First-principles data

Crystal  Symmetry  Method  Result
InCuBa3  C2/m, No. 12  PBEsol  elastic Debye temperature 112.2 K
GaZn2Ti3  Cmmm, No. 65  MACE-MPA-0 (machine-learned potential)  lowest optical phonon at the zone centre (negative if imaginary) 126.4 cm⁻¹